With r²SCAN+rVV10, we obtain for amorphous Si53Zr21La14P12 oxide (remark: a learned potential made the glass; this method failed its lab check; its conductivities tend to be low) an Allen-Feldman thermal conductivity at 100 K of 0.363 W/(m K), an Allen-Feldman thermal conductivity at 150 K of 0.477 W/(m K), an Allen-Feldman thermal conductivity at 200 K of 0.555 W/(m K), an Allen-Feldman thermal conductivity at 250 K of 0.612 W/(m K), an Allen-Feldman thermal conductivity at 400 K of 0.715 W/(m K) and an Allen-Feldman thermal conductivity at 500 K of 0.754 W/(m K).